| compound | system | method | remark | result |
|---|---|---|---|---|
| initially bare GaN(10-10), after adsorbing 18.3 H per nm² | removal of one surface atom as NH3(g), 0.99 nm² cell | r2SCAN+rVV10 | not checked against measurements; a rebuilt layer, which a real surface needn't reach; an upper bound | removal energy at the easiest site found, with any ligands taken from the surface 2.62 eV |
| gas-phase ion-pair formation e⁻ + Co(vtms)(CO)(NO) → Co(vtms)(NO)⁻ + CO⁺ + e⁻ | vtms: vinyltrimethylsilane | r2SCAN-D4//ωB97X-D3(BJ) | not checked against measurements | thermochemical onset at 0 K 14.97 eV |